DFT results

With DFT (r2SCAN), we obtain for W migration by the vacancy mechanism in TaC (Fm-3m) (on Ta's site, paired with a vacancy of Ta, rich limits set by the pure elements or spontaneous vacancies, ignoring other compounds) (remark: this method missed its lab check; diffusion in real samples may be far faster) an activation energy of diffusion with equilibrium vacancies, Ta-rich of 7.45 eV and an activation energy of diffusion with equilibrium vacancies, C-rich of 6.82 eV.
With optB86b-vdW on r2SCAN geometries, we obtain for vacancy-mediated Li diffusion in RuAl (ruthenium aluminide) (Pm-3m) (Ru sublattice, paired with V_Ru, rich limits at the elemental references or the onset of spontaneous vacancy formation, other compounds not considered) (remark: the same calculation in r2SCAN missed its lab check; an upper bound; diffusion in real samples may be far faster) an activation energy of diffusion with equilibrium vacancies, Ru-rich of 3.70 eV and an activation energy of diffusion with equilibrium vacancies, Al-rich of 2.45 eV.
With RPBE on r2SCAN geometries, we obtain for vacancy-mediated Mo diffusion in TiSi2 (titanium disilicide) (Fddd) (at a Ti lattice site with a paired Ti vacancy, cell axes ordered a < b < c, rich limits bounded by the pure elements or by spontaneously forming vacancies, no competing compounds included) (remark: the same calculation in r2SCAN missed its lab check; diffusion in real samples may be far faster) an activation energy of diffusion with equilibrium vacancies, Ti-rich of 8.55 eV and an activation energy of diffusion with equilibrium vacancies, Si-rich of 7.00 eV.
Calculations on Si migration by the vacancy mechanism in TaN (P-6m2) (on N's site, paired with a vacancy of N, rich limits set by the pure elements or spontaneous vacancies, ignoring other compounds) with RPBE on r2SCAN geometries (remark: the same calculation in r2SCAN missed its lab check; may not be converged with the cell's size; diffusion in real samples may be far faster) yield an activation energy of diffusion with equilibrium vacancies, Ta-rich of 5.93 eV and an activation energy of diffusion with equilibrium vacancies, N-rich of 7.82 eV.
Calculations on V_Rh migration in Rh (rhodium) (Fm-3m) (self-diffusion) with PBEsol on r2SCAN geometries yield an activation energy of diffusion with equilibrium vacancies of 4.26 eV.
With RPBE on r2SCAN geometries, we obtain for V_Ti migration in TiB2 (titanium diboride) (P6/mmm) (self-diffusion, rich conditions limited only by precipitation of the pure elements or spontaneous vacancies, not by secondary compounds) (remark: the same calculation in r2SCAN missed its lab check; may not be converged with the cell's size; diffusion in real samples may be far faster) an activation energy of diffusion with equilibrium vacancies, Ti-rich of 10.71 eV and an activation energy of diffusion with equilibrium vacancies, B-rich of 7.60 eV.
Calculations on Cu migration by the vacancy mechanism in IrO2 (P42/mnm) (on Ir's site, paired with a vacancy of Ir, rich limits set by the pure elements or spontaneous vacancies, ignoring other compounds) with DFT (r2SCAN) (remark: this method missed its lab check; a structure wasn't relaxed in its final electronic state; diffusion in real samples may be far faster) yield an activation energy of diffusion with equilibrium vacancies, Ir-rich of 8.52 eV and an activation energy of diffusion with equilibrium vacancies, O-rich of 5.66 eV.
Calculations on Ru migration by the vacancy mechanism in TiC (Fm-3m) (on C's site, paired with a vacancy of C, rich limits set by the pure elements or spontaneous vacancies, ignoring other compounds) with DFT (r2SCAN) (remark: this method missed its lab check; diffusion in real samples may be far faster) yield an activation energy of diffusion with equilibrium vacancies, Ti-rich of 1.91 eV and an activation energy of diffusion with equilibrium vacancies, C-rich of 2.71 eV.
Calculations on vacancy-mediated Mn diffusion in HfN (hafnium nitride) (Fm-3m) (Hf sublattice, paired with V_Hf, rich limits at the elemental references or the onset of spontaneous vacancy formation, other compounds not considered) with RPBE on r2SCAN geometries (remark: the same calculation in r2SCAN missed its lab check; diffusion in real samples may be far faster) yield an activation energy of diffusion with equilibrium vacancies, Hf-rich of 3.92 eV and an activation energy of diffusion with equilibrium vacancies, N-rich of 3.15 eV.
With RPBE on r2SCAN geometries, we obtain for vacancy-mediated Zr diffusion in NiAl (nickel monoaluminide) (Pm-3m) (Al sublattice, paired with V_Al, rich limits at the elemental references or the onset of spontaneous vacancy formation, other compounds not considered) (remark: the same calculation in r2SCAN missed its lab check; an upper bound; diffusion in real samples may be far faster) an activation energy of diffusion with equilibrium vacancies, Ni-rich of 2.24 eV and an activation energy of diffusion with equilibrium vacancies, Al-rich of 3.28 eV.
Calculations on Mo migration by the vacancy mechanism in Ti2N (P42/mnm) (on Ti's site, paired with a vacancy of Ti, rich limits set by the pure elements or spontaneous vacancies, ignoring other compounds) with RPBE on r2SCAN geometries (remark: the same calculation in r2SCAN missed its lab check; diffusion in real samples may be far faster) yield an activation energy of diffusion with equilibrium vacancies, Ti-rich of 6.31 eV and an activation energy of diffusion with equilibrium vacancies, N-rich of 4.53 eV.
With optB86b-vdW on r2SCAN geometries, we obtain for Pd migration by the vacancy mechanism in CuAl2 (I4/mcm) (on Al's site, paired with a vacancy of Al, rich limits set by the pure elements or spontaneous vacancies, ignoring other compounds) (remark: the same calculation in r2SCAN missed its lab check; diffusion in real samples may be far faster) an activation energy of diffusion with equilibrium vacancies, Cu-rich of 1.75 eV and an activation energy of diffusion with equilibrium vacancies, Al-rich of 1.99 eV.
Calculations on vacancy-mediated Ni diffusion in Zr (zirconium) (P6_3/mmc) (occupying the Zr lattice site, associated with a missing Zr atom) with RPBE on r2SCAN geometries (remark: the same calculation in r2SCAN missed its lab check on differences between solutes) yield an activation energy of diffusion with equilibrium vacancies of 2.57 eV and a Q at fixed vacancy concentration of 0.51 eV.
Calculations on Mo migration by the vacancy mechanism in MoSi2 (I4/mmm) (self-diffusion, rich limits set by the pure elements or spontaneous vacancies, ignoring other compounds) with optB86b-vdW on r2SCAN geometries (remark: the same calculation in r2SCAN missed its lab check; may not be converged with the cell's size; a structure wasn't relaxed in its final electronic state; diffusion in real samples may be far faster) yield an activation energy of diffusion with equilibrium vacancies, Mo-rich of 9.67 eV and an activation energy of diffusion with equilibrium vacancies, Si-rich of 8.29 eV.
With RPBE on r2SCAN geometries, we obtain for vacancy-mediated Si diffusion in Ta2N (ditantalum nitride) (P-31m) (Ta sublattice, paired with V_Ta, rich limits at the elemental references or the onset of spontaneous vacancy formation, other compounds not considered) (remark: the same calculation in r2SCAN missed its lab check; diffusion in real samples may be far faster) an activation energy of diffusion with equilibrium vacancies, Ta-rich of 4.55 eV and an activation energy of diffusion with equilibrium vacancies, N-rich of 3.38 eV.
Calculations on vacancy-mediated Mo diffusion in TiN (titanium nitride) (Fm-3m) (Ti sublattice, paired with V_Ti, rich limits at the elemental references or the onset of spontaneous vacancy formation, other compounds not considered) with DFT (r2SCAN) (remark: this method missed its lab check; diffusion in real samples may be far faster) yield an activation energy of diffusion with equilibrium vacancies, Ti-rich of 6.31 eV and an activation energy of diffusion with equilibrium vacancies, N-rich of 4.09 eV.
Calculations on vacancy-mediated Ta diffusion in Mo2N (dimolybdenum nitride) (I4_1/amd) (Mo sublattice, paired with V_Mo, rich limits at the elemental references or the onset of spontaneous vacancy formation, other compounds not considered) with optB86b-vdW on r2SCAN geometries (remark: the same calculation in r2SCAN missed its lab check; the host's order may not be its lowest; the perfect host can distort, which makes this less sure; a lower path may be missing; diffusion in real samples may be far faster) yield an activation energy of diffusion with equilibrium vacancies, Mo-rich of 2.96 eV and an activation energy of diffusion with equilibrium vacancies, N-rich of 2.70 eV.
With RPBE on r2SCAN geometries, we obtain for vacancy-mediated Mo diffusion in ZrB2 (zirconium diboride) (P6/mmm) (Zr sublattice, paired with V_Zr, rich limits at the elemental references or the onset of spontaneous vacancy formation, other compounds not considered) (remark: the same calculation in r2SCAN missed its lab check; may not be converged with the cell's size; diffusion in real samples may be far faster) an activation energy of diffusion with equilibrium vacancies, Zr-rich of 10.65 eV and an activation energy of diffusion with equilibrium vacancies, B-rich of 7.66 eV.
With DFT (r2SCAN), we obtain for Co migration by the vacancy mechanism in WSi2 (I4/mmm) (on Si's site, paired with a vacancy of Si, rich limits set by the pure elements or spontaneous vacancies, ignoring other compounds) (remark: this method missed its lab check; may not be converged with the cell's size; the lone guest isn't fully relaxed; diffusion in real samples may be far faster) an activation energy of diffusion with equilibrium vacancies, W-rich of 2.18 eV and an activation energy of diffusion with equilibrium vacancies, Si-rich of 2.64 eV.
Calculations on Cu migration by the vacancy mechanism in NbC (Fm-3m) (on Nb's site, paired with a vacancy of Nb, rich limits set by the pure elements or spontaneous vacancies, ignoring other compounds) with DFT (r2SCAN) (remark: this method missed its lab check; diffusion in real samples may be far faster) yield an activation energy of diffusion with equilibrium vacancies, Nb-rich of 6.90 eV and an activation energy of diffusion with equilibrium vacancies, C-rich of 6.83 eV.
Calculations on vacancy-mediated Cu diffusion in Al3Sc (scandium trialuminide) (Pm-3m) (Al sublattice, paired with V_Al, rich limits at the elemental references or the onset of spontaneous vacancy formation, other compounds not considered) with DFT (r2SCAN) (remark: this method missed its lab check; diffusion in real samples may be far faster) yield an activation energy of diffusion with equilibrium vacancies, Al-rich of 2.74 eV and an activation energy of diffusion with equilibrium vacancies, Sc-rich of 2.08 eV.
With DFT (r2SCAN), we obtain for vacancy-mediated Al diffusion in Nb2N (diniobium nitride) (P-31m) (Nb sublattice, paired with V_Nb, rich limits at the elemental references or the onset of spontaneous vacancy formation, other compounds not considered) (remark: this method missed its lab check; diffusion in real samples may be far faster) an activation energy of diffusion with equilibrium vacancies, Nb-rich of 5.90 eV and an activation energy of diffusion with equilibrium vacancies, N-rich of 4.32 eV.
Calculations on vacancy-mediated Zn diffusion in ZrN (zirconium nitride) (Fm-3m) (N sublattice, paired with V_N, rich limits at the elemental references or the onset of spontaneous vacancy formation, other compounds not considered) with optB86b-vdW on r2SCAN geometries (remark: the same calculation in r2SCAN missed its lab check; diffusion in real samples may be far faster) yield an activation energy of diffusion with equilibrium vacancies, Zr-rich of 2.93 eV and an activation energy of diffusion with equilibrium vacancies, N-rich of 5.75 eV.
Calculations on vacancy-mediated Al diffusion in VN (vanadium nitride) (P-6m2) (substitutional on the V site, paired with a V vacancy, chemical potentials limited by the elemental phases or spontaneous vacancy formation, competing compounds neglected) with PBEsol on r2SCAN geometries (remark: the same calculation in r2SCAN missed its lab check; a structure wasn't relaxed in its final electronic state; diffusion in real samples may be far faster) yield an activation energy of diffusion with equilibrium vacancies, V-rich of 7.01 eV and an activation energy of diffusion with equilibrium vacancies, N-rich of 4.25 eV.